Calculated properties

## Ir7Ru2C [R3m]
time-dependent r²SCAN results
position of the main maximum of −Im(1/ε) in TD-DFT: 33.6 eV